DFT results

[DFT-PBEsol] ordered Ga₀.₂₅Al₀.₇₅P₀.₇₅As₀.₂₅(11-20) [No. 160], 3.9 Å film: E_vac − E_CBM = 3.8 eV
[DFT-PBEsol] BiSbSe₂Te, neutral selenium-site vacancy (next to 2 Bi and 1 Sb) in a sheet, 20-atom cell: E_vac − E_CBM = 4.7 eV